Computed values

Calculations on F_Se in O2 Sc1 Se1 Y1 (#11) (in the growth that favours it most) with r2SCAN with HSE06 band edges yield a formation energy with Fermi level at valence band top (charge +1) of -0.83 eV, a formation energy with Fermi level at valence band top (charge 0) of 1.74 eV and a formation energy with Fermi level at valence band top (charge -1) of 4.96 eV.